With PBEsol, we obtain for Ba1 Bi1 Pt1 [P-6m2] (wavelength: 633, thickness: 10) a minimum principal-axis plasma energy ħω_p,min of 2.44 eV, a second-highest principal plasma energy divided by the highest of 1, a reflectance at 633 nm of 53 %, a quasi-static Q_LSPR (−ε1/ε2) at 633 nm of 0.19, a color coordinate L* of 73 and a CIELAB a* of 4.